## La2Rh2Ga (space group Cmce), (110) surface, 10.1 Å slab
r2SCAN results
average distance from each atom to its closest neighbor: 2.578 angstrom
vertical distance between the film's topmost and bottommost nuclei: 9.305 angstrom
closest atom–atom distance: 2.467 angstrom

## BaInSb (space group Pnma), Ge-for-Sb substitution, 1/8 substitution
r2SCAN results
unit-cell edge length a: 8.385 angstrom
unit-cell parameter b: 5.170 angstrom
length of lattice vector c: 10.08 angstrom
doped-site bond distance d_avg, averaged over the 2 nearest neighbours: 2.740 angstrom
lattice volume change on a per-atom basis: -1.827 %

## YScIr (space group Pnma), (001) surface, 4.3 Å slab
HSE06 results
remark: doubtful: it includes the strain energy of another functional's geometry
surface energy γ: 0.89 J/m2

## Co2AgCu (space group R3m)
PET-OMat-S (machine-learned potential) results
mean atomic volume: 12.9 A^3/atom

## Lu2Ge2O7 (space group C2/m)
SevenNet-0 (machine-learned potential) results
Debye temperature ΘD from the average sound velocity: 390.6 K

## CoAg3Cu2 (space group C2/m)
MACE-MPA-0 (machine-learned potential) results
mean atomic volume: 15.0 A^3/atom

## MgAg2Zn (space group Fm-3m)
PBEsol results
calculated E_gap: 0.00 eV

## AlB3As4 (space group R3m), Si substituting for As (site 4 of 4), 1 in 16
LDA results
remark: doubtful: it includes the strain energy of another functional's geometry
substitution energy E_sub: -0.01 eV

## InAlPAs (space group Cm)
HSE06 results
closest atom–atom distance: 2.377 angstrom

## Cd2Ge2PAs3 (space group C2)
HSE06 results
hole effective mass (harmonic mean over directions): 0.114 m₀

## 21R-carborundum (space group R3m), Na-for-Si substitution (site 6 of 7), 14.3% Na doping
r2SCAN results
remark: doubtful: the moment doesn't fit the electron count, so bands are partly filled on this k-mesh
calculated electronic gap between occupied and empty levels: 0.000 eV

## Mn2InTaO6 (space group R3), Tl substituting for In, 1 in 4
vdW-DF-C09 results
total magnetic moment per cell: 0.000 μ_B
highest spin moment of any atom: 4.448 μ_B

## Rb4IrO4 (space group C2/m), neutral Rb-site vacancy (6-fold site), periodic cell with 36 atoms
r2SCAN results
total magnetic moment per cell: 11 μ_B
highest spin moment of any atom: 1.319 μ_B

## TiVO4 (space group Imm2), (010) surface, 7.5 Å film
CHGNet 0.3.0 (machine-learned potential) results
surface energy γ: 0.38 J/m2

## K2SrCr2O8 (space group R-3m), neutral O-site vacancy (2-fold site), periodic cell with 52 atoms
r2SCAN+rVV10 results
remark: doubtful: differences from other cells or methods may come from unequal k-meshes, smearings or other settings
highest spin moment of any atom: 1.345 μ_B

## Hf2NbTe2 (space group I4/mmm), nanosheet, 3 ML
r2SCAN+D3(BJ) results
average distance from each atom to its closest neighbor: 2.936 angstrom
geometric thickness (center to center of the outermost atoms): 23.95 angstrom
average interlayer distance d: 8.993 angstrom

## La2ScTiO6 (space group P21/c), (010) surface, 8.5 Å film
r2SCAN results
electron affinity (EA): 2.25 eV

## Sc5Bi (space group Cmmm), (010) surface, 20.9 Å slab
r2SCAN results
average distance from each atom to its closest neighbor: 3.170 angstrom
vertical distance between the film's topmost and bottommost nuclei: 19.15 angstrom
closest atom–atom distance: 3.136 angstrom

## Na4Ca2Ge2ICl11 (space group P1), widely separated impurity pair
r2SCAN results
energy of the pair relative to the two isolated defects: 0.144 eV

## Ta2WCu (space group P4/mmm), (110) surface, 6.9 Å slab
PBEsol results
density of electronic states g(E) within roughly 0.2 eV on either side of the Fermi level: 0.839 states/eV per atom

## monoclinic NiCo2Se4 (space group C2/m), (001) surface, 5.3 Å film
r2SCAN results
work function Φ: 5.09 eV

## KHfO3 (space group C2/m)
MACE-MPA-0+D3(BJ) (machine-learned potential) results
K0: 100 GPa

## BaPdAs (space group P-6m2), (11-20) surface, 4.3 Å slab
PET-MAD-S 1.6 (machine-learned potential) results
surface energy γ: 0.80 J/m2

## CaCo2SiGe (space group I4mm)
optB88-vdW results
remark: doubtful: it includes the strain energy of another functional's geometry
ΔEf: -0.57 eV atom⁻¹